{"compound": "cubic EuTe (europium(II) telluride)", "space_group": "Fm-3m", "system": "(001)-oriented surface, 15.9 Å thick film", "method": "DFT (PBEsol)", "average nearest-neighbor distance [Å]": 3.154, "slab thickness between the outermost nuclei [Å]": 12.94, "minimum interatomic distance [Å]": 3.107}
{"compound": "orthorhombic Si2N2O (disilicon dinitride oxide)", "space_group": "Cmc21", "system": "(010)-oriented surface, 11.0 Å thick film", "method": "PBEsol+D3(BJ)", "remark": "doubtful: it includes the strain energy of another functional's geometry", "E_surf [J/m²]": 2.6}